Calculated properties

HSE06 on r2SCAN geometries gives ZnO (P63mc) with Pb on 2.78% of the Zn sites (1.2×10²¹ cm⁻³) (periodic array of neutral dopants, at the undoped r2SCAN lattice, no spin-orbit coupling) (remark: not checked against measurements; the conduction band edge is ill-defined) an energy of the lowest split conduction-band-edge level in the doped crystal relative to the undoped edge of -1.744 eV, a spectral weight of the lowest sublevel of the split CBM of 30 %, an energy of the second-lowest split conduction-band-edge level in the doped crystal relative to the undoped edge of 0.480 eV and a spectral weight of the second-lowest level of the split conduction band edge of 68 %.
LAK on r2SCAN geometries predicts that hexagonal ZnO (P63mc) in which Pb substitutes for 1.39% of the Zn (dopant concentration 5.9×10²⁰ cm⁻³) (non-SOC calculation, ordered array of neutral impurities, host at its undoped r2SCAN lattice constants) (remark: not checked against measurements; the conduction band edge is ill-defined) has an energy of the lowest split conduction-band-edge level in the doped crystal relative to the undoped edge of -1.042 eV, a spectral weight of the lowest sublevel of the split CBM of 25 %, an energy of the second-lowest split conduction-band-edge level in the doped crystal relative to the undoped edge of 0.268 eV and a spectral weight of the second-lowest level of the split conduction band edge of 74 %.
HSE06 on r2SCAN geometries predicts that diamond (Fd-3m) with N on 3.12% of the C sites (5.5×10²¹ cm⁻³) (periodic array of neutral dopants, at the undoped r2SCAN lattice, site symmetry 3m, no spin-orbit coupling) (remark: not checked against measurements) has a doping-induced shift of the lowest level of the split conduction band edge (minority spin) of -0.543 eV, a spectral weight of the lowest level of the split conduction band edge (minority spin) of 62 %, a shift due to doping of the second-lowest minority-spin level arising from the splitting of the conduction band minimum (CBM) of 0.431 eV and a CBM spectral weight in the second lowest of its split levels (minority spin) of 28 %.
r2SCAN predicts that InAlP2, P-4m2 phase, with 6.25% of P replaced by C (1.4 × 10^21 cm^-3) (ordered alloy, periodic dopants in charge state q = 0, undoped lattice parameters from r2SCAN, w/o SOC) (remark: not checked against measurements) has an energy of the lowest split conduction-band-edge level in the doped crystal relative to the undoped edge of 0.013 eV, a spectral weight of the lowest sublevel of the split CBM of 74 %, an energy of the second-lowest split conduction-band-edge level in the doped crystal relative to the undoped edge of 0.222 eV, a spectral weight of the second-lowest level of the split conduction band edge of 15 %, a shift of the third-lowest component of the split CBM relative to the undoped CBM of 0.488 eV and a spectral weight of the third-lowest component of the split conduction band edge of 9 %.
LAK on r2SCAN geometries gives Zn2SnO4 (P4122) doped with 3.1×10^21 cm^-3 W on Sn sites (25% substitution) (non-SOC calculation, ordered array of neutral impurities, host at its undoped r2SCAN lattice constants) (remark: not checked against measurements; dopant states pin the Fermi level, so the carrier count is an estimate) a ΔE on doping (lowest sublevel of the split CB edge, majority spin) of 0.041 eV, a percentage spectral weight in the lowest-lying majority-spin level of the split conduction band bottom of 31 %, a change in energy on doping of the second-lowest component of the split majority-spin conduction band edge of 0.282 eV and a spectral weight of the second-lowest level into which the conduction band edge splits, majority spin of 62 %.
r2SCAN gives F-43m InAs containing 2.8×10²⁰ cm⁻³ of Pb_In defects (1.56% of In sites) (periodically arranged neutral impurities, cell dimensions from r2SCAN+rVV10 for the undoped crystal, no spin-orbit interaction) (remark: not checked against measurements; its carriers are neither clearly free nor bound) an energy of the lowest split conduction-band-edge level in the doped crystal relative to the undoped edge of -0.085 eV, a spectral weight of the lowest sublevel of the split CBM of 92 %, an energy of the second-lowest split conduction-band-edge level in the doped crystal relative to the undoped edge of 0.572 eV and a spectral weight of the second-lowest level of the split conduction band edge of 7 %.
r2SCAN gives InGaZnO4 (R3m) with Sb on 11.1% of the Zn sites (1.4×10²¹ cm⁻³) (crystal with Ga and Zn in separate layers, periodic array of neutral dopants, at the undoped r2SCAN lattice, site symmetry m, no spin-orbit coupling) (remark: not checked against measurements; another form is close in energy, and other methods may prefer it) an energy of the lowest split conduction-band-edge level in the doped crystal relative to the undoped edge of -0.971 eV, a spectral weight of the lowest sublevel of the split CBM of 46 %, an energy of the second-lowest split conduction-band-edge level in the doped crystal relative to the undoped edge of 0.580 eV and a spectral weight of the second-lowest level of the split conduction band edge of 52 %.
LAK on r2SCAN geometries predicts that GaAlAs2 (P-4m2) with a substitutional S concentration of 6.8×10²⁰/cm³ (3.12% of As lattice sites) (ordered alloy, periodic dopants in charge state q = 0, undoped lattice parameters from r2SCAN, w/o SOC) (remark: not checked against measurements) has an energy of the lowest split conduction-band-edge level in the doped crystal relative to the undoped edge of -0.200 eV, a spectral weight of the lowest sublevel of the split CBM of 34 %, an energy of the second-lowest split conduction-band-edge level in the doped crystal relative to the undoped edge of -0.046 eV, a spectral weight of the second-lowest level of the split conduction band edge of 48 %, a shift of the third-lowest component of the split CBM relative to the undoped CBM of 0.089 eV and a spectral weight of the third-lowest component of the split conduction band edge of 13 %.